First-principles data

Li₂CrO₃ [Cmc2₁] was studied in r2SCAN+U, where its shear modulus equals 35 GPa and its Young's modulus equals 91 GPa.
Within r2SCAN, SiB₂O₅ [P2₁2₁2₁] is found to have a net moment of 0.00 μB per atom.